* Y<sub>2</sub>CoAgO<sub>6</sub> (R-3, no. 148), in the Y<sub>2</sub>CoCuO<sub>6</sub> lattice: DFT-PBEsol (remark: doubtful) theoretical VBM–CBM gap 0.2 eV
* Mn<sub>6</sub>NiBi<sub>2</sub> (P-62m, no. 189), -1% (10-10) biaxial strain: DFT-r2SCAN c lattice constant 3.406 Å, crystallographic density D<sub>x</sub> 8.031 g/cm³, average nearest-neighbour interatomic distance 2.591 Å, smallest first-neighbour distance of manganese 2.460 Å, longest Mn–neighbour distance in the first coordination sphere 2.550 Å, strain component in the direction normal to (10-10) 1.151 %
* Mg<sub>5</sub>CoNi<sub>2</sub>O<sub>8</sub> (P4/mmm, no. 123): DFT-PBEsol (remark: not the ground state) theoretical VBM–CBM gap 0.0 eV
* TiW4 (I4/m): r2SCAN+D3(BJ)-ATM+SOC theoretical VBM–CBM gap 0.0 eV
* Sc3Ga2N5 (I-4m2): DFT-PBEsol CBM effective mass 0.82 m0
* Sr2PtAuGa12 (I4/mmm), +3% biaxial strain in the (100) plane, other dimensions held: PET-OMat-S (machine-learned potential) strain energy 13.34 meV per atom, mean biaxial stress (tension positive) 3.194 GPa
* V<sub>2</sub>Ni (I4/mcm, no. 140): DFT-PBEsol average volume per atom 12 A^3/atom
* Pd<sub>3</sub>InSn<sub>2</sub> (P6/mmm, no. 191), in the Ni<sub>3</sub>InSn<sub>2</sub> lattice: DFT (LDA) DOS within ~0.2 eV of E<sub>F</sub> 0.267 states/eV per atom